First-principles data

Compound	Case	Theory	Remark	¹⁷O NMR quadrupolar coupling parameter C_Q [MHz]
melt-quenched amorphous InGaZnO4 (quench rate 270 K/ps)	O atom (bonded to 1 In and 2 Ga; 3.29 Å from the defect) at an O vacancy (charge +2; the missing O was bonded to 1 In, 1 Ga and 1 Zn; nearest metals Zn at 1.9 Å, In at 2.2 Å, Zn at 2.5 Å, Ga at 3.1 Å and Zn at 3.4 Å)	LAK on r2SCAN geometries	such values missed their lab check; a learned potential made the glass; includes a lasting rearrangement of the glass; the sign means little, as η is near 1	4.11